DFT results

PET-MAD-S 1.6 (machine-learned potential) run on AlAs3GaIn (No. 107) finished: enthalpy of formation = -0.17 eV per atom
MACE-MPA-0 (machine-learned potential) run on AgCu3O4 (No. 3) finished: VRH shear modulus G = 18.73 GPa, aggregate Young's modulus Y (VRH) = 53.34 GPa, highest phonon frequency at q = 0 for the cell used in the calculation = 497.7 1/cm, ΔE vs. Fmmm order = 18.29 meV/atom, ν_H = 0.424, longitudinal sound velocity v_l (polycrystalline) = 4.756 km/s
r2SCAN+rVV10 run on NiPdS6Sn2 (No. 8), on the lattice of PdPtSn2S6 finished: direction-averaged hole mass m_h (harmonic mean) = 2.394 m_e
r²SCAN run on Cu2H4KRb (No. 216) finished: enthalpy of formation = -0.14 eV per atom
r²SCAN run on In4N3P (No. 8) finished: average distance from the In site to its 4 nearest neighbors = 2.271 Å
HSE06 run on Ti2P2O9 (P21/c), +1.6% uniaxial strain along [010] finished: theoretical E_gap = 4.72 eV
r2SCAN+D3(BJ) run on Se5Sn3Te (No. 146) finished: enthalpy of formation = -0.38 eV per atom
r2SCAN+D3(BJ) run on GaSe3 (No. 63) finished: enthalpy of formation = -0.09 eV per atom